Computed values

single gas-phase pair of neutral Lu and Hg atoms, lowest-energy state found, with respect to the isolated atoms
functional: scalar-relativistic MP2
remark: not checked against measurements
interaction energy (0.9 Å apart): 500.4 eV
interaction energy (1 Å apart): 305.7 eV
interaction energy (1.1 Å apart): 192.0 eV
interaction energy (1.2 Å apart): 123.4 eV
interaction energy (1.3 Å apart): 80.64 eV
interaction energy (1.4 Å apart): 53.40 eV

Lu–Lu pair (neutral atoms, isolated), lowest-energy state found, with respect to the isolated atoms
functional: scalar-relativistic ωB97M-V
remark: not checked against measurements
interaction energy (2.6 Å apart): -0.716 eV